DFT results

Q: What does DFT (PBE) give for the (001) surface of orthorhombic NiGe (space group #62) (t_film = 5.8 Å)?
A: The average nearest-neighbor distance ⟨dNN⟩ is 2.353 angstrom, the separation of the film's two opposite outermost atomic planes is 4.579 angstrom and the shortest nearest-neighbor distance is 2.336 angstrom.

Task: estimate the DFT (PBE) result for the (110) surface of PtInGa (space group #216) (t_film = 8.8 Å).
Answer: average nearest-neighbor distance ⟨dNN⟩ 2.622 angstrom, separation of the film's two opposite outermost atomic planes 7.163 angstrom and shortest nearest-neighbor distance 2.543 angstrom

Q: What does PBE+D3(BJ) give for a sheet of VSnS4 (space group C2/m) (2 layers)?
A: The average nearest-neighbor distance ⟨dNN⟩ is 2.390 angstrom, the thickness between the outermost atoms is 8.418 angstrom and the mean spacing of neighbouring layers is 5.494 angstrom.

Task: estimate the DFT (PBEsol) result for the (11-20) surface of wurtzite CuCl (space group P63mc) (5.6 Å film).
Answer: average nearest-neighbor distance ⟨dNN⟩ 2.232 angstrom, separation of the film's two opposite outermost atomic planes 4.320 angstrom and shortest nearest-neighbor distance 2.209 angstrom

Q: What does DFT (LDA) give for the (110) surface of B2 IrAl (t_film = 10.5 Å)?
A: The average nearest-neighbor distance ⟨dNN⟩ is 2.530 angstrom, the separation of the film's two opposite outermost atomic planes is 8.669 angstrom and the shortest nearest-neighbor distance is 2.481 angstrom.

Task: estimate the DFT (PBE) result for the (11-20) surface of Al2NP (space group #160) (t_film = 7.0 Å).
Answer: average nearest-neighbor distance ⟨dNN⟩ 1.984 angstrom, separation of the film's two opposite outermost atomic planes 6.354 angstrom and shortest nearest-neighbor distance 1.833 angstrom

Task: estimate the DFT (PBE) result for a (010)-cut slab of Ga2AlNP2 (≈7-Å-thick layer with the outermost P substituted by Sb, indices in the ordered crystal's lattice basis).
Answer: average nearest-neighbor distance ⟨dNN⟩ 2.081 angstrom, thickness between the outermost atoms 7.178 angstrom and distance from a substituted site to the nearest host atom in the film 2.570 angstrom

Task: estimate the DFT (PBEsol) result for the (001) surface of rock-salt ScS (space group #225) (t_film = 12.9 Å).
Answer: average nearest-neighbor distance ⟨dNN⟩ 2.521 angstrom, separation of the film's two opposite outermost atomic planes 10.64 angstrom and shortest nearest-neighbor distance 2.442 angstrom

Q: What does DFT (PBE) give for the (10-10) surface of Re2N (space group #194) (t_film = 9.9 Å)?
A: The average nearest-neighbor distance ⟨dNN⟩ is 2.142 angstrom, the separation of the film's two opposite outermost atomic planes is 8.073 angstrom and the shortest nearest-neighbor distance is 2.110 angstrom.

Task: estimate the DFT (r2SCAN) result for the (101) surface of RhPb2 (space group #140) (t_film = 8.8 Å).
Answer: average nearest-neighbor distance ⟨dNN⟩ 2.779 angstrom, separation of the film's two opposite outermost atomic planes 7.263 angstrom and shortest nearest-neighbor distance 2.684 angstrom

Q: What does DFT (PBE) give for the (010) surface of Ni2SiGe (space group #26) (t_film = 17.2 Å)?
A: The average nearest-neighbor distance ⟨dNN⟩ is 2.310 angstrom, the separation of the film's two opposite outermost atomic planes is 15.74 angstrom and the shortest nearest-neighbor distance is 2.232 angstrom.

Task: estimate the DFT (PBE) result for the (101) surface of Cu2TlTe2 (space group I4/mmm) (3.9 Å film).
Answer: average nearest-neighbor distance ⟨dNN⟩ 2.635 angstrom, separation of the film's two opposite outermost atomic planes 2.677 angstrom and shortest nearest-neighbor distance 2.370 angstrom

Q: What does DFT (PBEsol) give for a (10-10) film of ZnTe (about 7 Å thick, with Se for the outermost Te)?
A: The average nearest-neighbor distance ⟨dNN⟩ is 2.439 angstrom, the thickness between the outermost atoms is 4.712 angstrom and the distance from a substituted site to the nearest host atom in the film is 2.341 angstrom.

Q: What does DFT (PBE) give for the (11-20) surface of hexagonal WN (space group #187) (t_film = 10.0 Å)?
A: The average nearest-neighbor distance ⟨dNN⟩ is 2.155 angstrom, the separation of the film's two opposite outermost atomic planes is 8.474 angstrom and the shortest nearest-neighbor distance is 2.109 angstrom.

Task: estimate the DFT (PBE) result for the (110) surface of CoAuZn2 (space group #123) (t_film = 6.6 Å).
Answer: average nearest-neighbor distance ⟨dNN⟩ 2.564 angstrom, separation of the film's two opposite outermost atomic planes 4.589 angstrom and shortest nearest-neighbor distance 2.459 angstrom

Task: estimate the DFT (LDA) result for a sheet of Ga8Te3SeS4.
Answer: average nearest-neighbor distance ⟨dNN⟩ 2.427 angstrom, thickness between the outermost atoms 4.794 angstrom, lattice parameter a 7.495 angstrom, average distance from Se to its 3 nearest neighbors 2.425 angstrom and average distance from Te to its 3 nearest neighbors 2.580 angstrom

Task: estimate the DFT (PBEsol) result for the (11-20) surface of Ga3Al2As5 (space group #160) (t_film = 8.0 Å).
Answer: average nearest-neighbor distance ⟨dNN⟩ 2.434 angstrom, separation of the film's two opposite outermost atomic planes 6.533 angstrom and shortest nearest-neighbor distance 2.420 angstrom

Task: estimate the DFT (PBEsol) result for a two-dimensional (2D) nanosheet of Al4Ga2Se5S.
Answer: average nearest-neighbor distance ⟨dNN⟩ 2.399 angstrom, thickness between the outermost atoms 4.923 angstrom, lattice parameter a 6.415 angstrom, unit-cell edge length b 6.415 angstrom, average distance from Al to its 4 nearest neighbors 2.446 angstrom and average distance from Ga to its 4 nearest neighbors 2.487 angstrom

Task: estimate the DFT (PBEsol) result for the (001) surface of HfVO4 (space group #4) (t_film = 9.9 Å).
Answer: average nearest-neighbor distance ⟨dNN⟩ 1.950 angstrom, separation of the film's two opposite outermost atomic planes 9.198 angstrom and shortest nearest-neighbor distance 1.883 angstrom

Q: What does DFT (PBE) give for the (11-20) surface of hcp Al (t_film = 15.8 Å)?
A: The average nearest-neighbor distance ⟨dNN⟩ is 2.797 angstrom, the separation of the film's two opposite outermost atomic planes is 14.11 angstrom and the shortest nearest-neighbor distance is 2.757 angstrom.

Task: estimate the rev-vdW-DF2 result for a two-dimensional (2D) nanosheet of HfSnS4 (space group #12) (2L).
Answer: average nearest-neighbor distance ⟨dNN⟩ 2.555 angstrom, thickness between the outermost atoms 8.843 angstrom and mean spacing of neighbouring layers 5.899 angstrom

Q: What does DFT (PBEsol) give for the (010) surface of Al2B2As3Sb (space group #8) (t_film = 9.3 Å)?
A: The average nearest-neighbor distance ⟨dNN⟩ is 2.193 angstrom, the separation of the film's two opposite outermost atomic planes is 8.323 angstrom and the shortest nearest-neighbor distance is 2.020 angstrom.

Q: What does DFT (PBEsol) give for the (010) surface of Cd2Zn2Se3Te (space group #8) (t_film = 8.4 Å)?
A: The average nearest-neighbor distance ⟨dNN⟩ is 2.484 angstrom, the separation of the film's two opposite outermost atomic planes is 7.544 angstrom and the shortest nearest-neighbor distance is 2.380 angstrom.

Q: What does DFT (PBEsol) give for the (110) surface of Cs2NiF6 (space group Fm-3m) (9.4 Å film)?
A: The average nearest-neighbor distance ⟨dNN⟩ is 2.071 angstrom, the separation of the film's two opposite outermost atomic planes is 8.597 angstrom and the shortest nearest-neighbor distance is 1.781 angstrom.